First-principles data

## KPrCdTe3 (Cmcm)
r²SCAN+rVV10 results
ρ: 5.28 g/cm³
formation energy ΔE<sub>cp</sub> relative to the most competing phases: 18 meV atom⁻¹

## tetragonal ordered Ba<sub>0.25</sub>Sr<sub>0.75</sub>TiO<sub>3</sub> (I4mm), interstitial H atom (H<sub>i</sub>)
r²SCAN, against HSE06's band edges results
formation energy of H_i⁺ at the VBM relative to H<sub>2</sub> gas: -1.23 eV

## monoclinic NiFe<sub>8</sub>Ga<sub>7</sub>Te<sub>8</sub>O<sub>48</sub> (021) surface (C2)
r²SCAN results
E<sub>surf</sub>: 1.03 J/m2

## AuScS2 (R-3m)
HSE06 with spin-orbit coupling where it matters, at 300 K results
HSE06 density-of-states hole mass m<sub>dh</sub>: 0.44 m₀

## Ge3TeSe2 (Cm), (100) surface
r²SCAN+D4 results
E<sub>surf</sub>: 0.32 J/m2

## orthorhombic strontium tin antimonide (SrSn<sub>3</sub>Sb<sub>4</sub>) (Pnma)
r²SCAN+rVV10 results
volume: 32.1 Å3/atom

## orthorhombic Ga<sub>2</sub>SiSe (Pna2<sub>1</sub>)
r²SCAN results
bulk elastic modulus: 63 GPa

## trigonal iron cobalt germanide (Fe<sub>2</sub>Co<sub>3</sub>Ge) (P-3m1), neutral missing Co atom (v<sub>Co</sub>), cobalt chemical potential at its upper limit
r²SCAN results
E<sub>f</sub>: 1.09 eV

## cubic TcIr<sub>7</sub> intermetallic (Fm-3m)
r²SCAN results
ρ: 21.14 g/cm³
formation energy ΔE<sub>cp</sub> relative to the most competing phases: 38 meV atom⁻¹
E<sub>coh</sub>: 7.09 eV atom⁻¹
density of states at the Fermi level: 0.91 per eV per atom

## rhombohedral lanthanum copper scandium oxide (La<sub>3</sub>Cu<sub>28</sub>ScO<sub>48</sub>) (R3)
r²SCAN+U results
ρ: 6.49 g/cm³
formation energy ΔE<sub>cp</sub> relative to the most competing phases: 102 meV atom⁻¹

## rhombohedral copper indium oxide (CuInO<sub>3</sub>) (R3m)
r²SCAN results
volume: 11.3 Å3/atom

## Co3Al2B2 (Cmmm), (010) surface
r²SCAN results
E<sub>surf</sub>: 1.94 J/m2